AlB2-type titanium diboride, Al atom occupying a Ti lattice site, 1 out of 8; MS0 (remark: doubtful: it includes the strain energy of another functional's geometry); energy of substitution: 3.4 eV
Ti$_4$Co$_3$ (R-3, No. 148), Hf atom occupying a Ti lattice site (next to 7 Co and 7 Ti), 1 out of 16; GGA-PBEsol; energy of substitution: 0.3 eV
Zr$_2$ZnN (R-3m, No. 166), Sn atom occupying a Zr lattice site, 1 out of 14; HSE; energy of substitution: 2.1 eV
Hf$_3$TiS$_8$ (P2, No. 3), Bi atom occupying a Hf lattice site (site 2 of 3), 1 out of 6; HSE (remark: doubtful: it includes the strain energy of another functional's geometry); energy of substitution: 5.3 eV
Nb$_2$Sn$_3$S$_6$Se$_4$ (P1, No. 1), vanadium atom occupying a Sn lattice site (next to 4 S and 2 Se), 1 out of 6; HSE06+D3(BJ) (remark: doubtful: it includes the strain energy of another functional's geometry); energy of substitution: -1.5 eV
TaNbW$_4$ (P-3m1, No. 164), Zr atom occupying a Ta lattice site, 1 out of 6; PET-OMAD-S (machine-learned potential); energy of substitution: 0.6 eV
K$_3$BAs$_2$ (C2/c, No. 15), P atom occupying an As lattice site, 1 out of 8; PET-OMat-S (machine-learned potential); energy of substitution: -0.2 eV
RuCo$_2$Ni (Pmm2, No. 25), Al atom occupying a Co lattice site (next to 6 Co, 2 Ni and 4 Ru), 1 out of 16; MACE-MPA-0 (machine-learned potential); energy of substitution: -1.1 eV
TaMo$_{15}$ (Pm-3m, No. 221), W atom occupying a Mo lattice site (site 2 of 4), 1 out of 30; SOGGA (remark: doubtful: it includes the strain energy of another functional's geometry); energy of substitution: 0.0 eV
Ba3Zn2P4 (C2/m), In substituting for Zn, 1 in 8; GGA-PBEsol; energy of substitution: 0.4 eV
tetragonal SiS2 (I-42d), Cr substituting for Si, 1 in 8; rSCAN (remark: doubtful: it includes the strain energy of another functional's geometry); energy of substitution: 2.1 eV
TiZr$_2$TaSe$_8$ (C2/m, No. 12), Br atom occupying a Se lattice site (site 1 of 4), 1 out of 16; r²SCAN (remark: doubtful: it includes the strain energy of another functional's geometry); energy of substitution: -0.3 eV
titanium disilicide (P3$_2$12, No. 153), Ge atom occupying a Ti lattice site, 1 out of 9; HSE; energy of substitution: 4.3 eV
Ba$_2$Au (P-3m1, No. 164), Ag atom occupying an Au lattice site, 1 out of 9; GGA-PBEsol; energy of substitution: 1.2 eV
YIrZn (P31m), Gd substituting for Y, 1 in 9; PET-OMat-S (machine-learned potential); energy of substitution: 0.1 eV
monoclinic indium digermanate, Ag atom occupying an In lattice site, 1 out of 6; TM (remark: doubtful: it includes the strain energy of another functional's geometry); energy of substitution: 5.4 eV